## Pb6GeO8 (P63mc)
DFT-HSE06 results
computed minimum vertical gap between the valence and conduction bands: 3.40 eV
computed energy gap including spin-orbit interaction: 3.30 eV

## Li2AlBO4 (I-4)
DFT-r2SCAN results
computed minimum vertical gap between the valence and conduction bands: 7.14 eV

## γ-In2Se3 (P61)
DFT-HSE06 results
computed minimum vertical gap between the valence and conduction bands: 2.02 eV
computed energy gap including spin-orbit interaction: 1.92 eV
crystal density: 5.12 g/cc
E_hull (compound itself excluded from the hull): -20 meV per atom
measured: band gap = 1.81 eV (γ); In2Se3 (hexagonal): density = 5.8 g/cm³ (298 K)

## In2SnBr6 (P21/c)
DFT-HSE06 results
computed minimum vertical gap between the valence and conduction bands: 2.65 eV

## BaCaGa4O8 (Imm2)
DFT-HSE06 results
computed minimum vertical gap between the valence and conduction bands: 4.89 eV

## Al2Si2O7 (C2/c)
DFT-HSE06 results
computed minimum vertical gap between the valence and conduction bands: 7.17 eV
crystal density: 3.18 g/cc
E_hull (compound itself excluded from the hull): 19 meV per atom
measured: Al2Si2O7 (metakaolinite): density = 2.6 g/cm³ (298 K)

## orthorhombic Y2TiO5 (Pnma)
DFT-HSE06 results
computed minimum vertical gap between the valence and conduction bands: 5.33 eV
computed energy gap including spin-orbit interaction: 5.19 eV

## Ca2HgZnTe4 (I-42m)
DFT-HSE06 results
computed minimum vertical gap between the valence and conduction bands: 1.80 eV

## CdSnAsP (I212121)
DFT-HSE06 results
computed minimum vertical gap between the valence and conduction bands: 0.69 eV
computed energy gap including spin-orbit interaction: 0.63 eV

## CuGeAsTe (I212121)
DFT-HSE06 results
computed minimum vertical gap between the valence and conduction bands: 0.49 eV
computed energy gap including spin-orbit interaction: 0.34 eV

## AlSbO3 (R-3)
DFT-HSE06 results
computed minimum vertical gap between the valence and conduction bands: 4.67 eV
computed energy gap including spin-orbit interaction: 3.85 eV

## hexagonal lanthanum oxysulfide (P-3m1)
DFT-HSE06 results
computed minimum vertical gap between the valence and conduction bands: 4.42 eV
computed energy gap including spin-orbit interaction: 4.05 eV